DFT results

Compound  Symmetry  System  Theory  Result
GeSi2  Cm  -0.75% biaxial strain in the (001) plane  Tersoff (force field)  strain energy Es 1.164 meV per atom; half-trace of the in-plane stress tensor (compression negative) -1.193 GPa
Ba₃SrTa₂O₉  P-3m1  (11-20) biaxial strain, ε = +1.6%  PBEsol  strain energy Es 4.151 meV per atom; half-trace of the in-plane stress tensor (compression negative) 2.632 GPa
Ga₂CS  R3m  +2% uniaxial deformation along [0001]  AM05  strain energy Es 2.200 meV per atom; applied uniaxial stress (σ > 0 for tension) 1.977 GPa
BaAuInAs2  P3m1  -1.5% uniaxial strain along [0001]  MACE-MPA-0 (machine-learned potential)  strain energy Es 0.811 meV per atom; applied uniaxial stress (σ > 0 for tension) -0.631 GPa
ZnSiN₂  P3m1  (0001) biaxial strain, ε = +1.2%  PBEsol  strain energy Es 3.583 meV per atom; half-trace of the in-plane stress tensor (compression negative) 4.646 GPa
TiAsCl  P3m1  +3% biaxial strain in (0001), no Poisson relaxation  r2SCAN+rVV10  strain energy Es 13.91 meV per atom; half-trace of the in-plane stress tensor (compression negative) 3.398 GPa
ordered Sn₀.₂₅Si₀.₂₅Ge₀.₅  C2/m  (001) biaxial strain, ε = +1%  PET-OMat-S (machine-learned potential)  strain energy Es 1.724 meV per atom; half-trace of the in-plane stress tensor (compression negative) 1.062 GPa
zinc-blende Si₀.₅Ge₀.₅  -  (001) biaxial strain, ε = -0.8%  PET-MAD-S 1.6 (machine-learned potential)  strain energy Es 1.018 meV per atom; half-trace of the in-plane stress tensor (compression negative) -1.012 GPa
B1 PbS  -  +1.5% uniaxial deformation along [110]  PW91  strain energy Es 1.131 meV per atom; applied uniaxial stress (σ > 0 for tension) 0.933 GPa
Pt2TlS3  P-3m1  +1.5% biaxial strain in the (0001) plane, other dimensions held  PBE  strain energy Es 3.966 meV per atom; half-trace of the in-plane stress tensor (compression negative) 1.832 GPa
CoCu  P-6m2  (11-20) biaxial strain, ε = -1.6%  MEAM (force field)  strain energy Es 5.348 meV per atom; half-trace of the in-plane stress tensor (compression negative) -4.601 GPa
Ti₂AgCu  P4mm  +3.38% [001]/[100] shear strain  PET-OMat-S (machine-learned potential)  strain energy Es 4.648 meV per atom; shear stress 2.807 GPa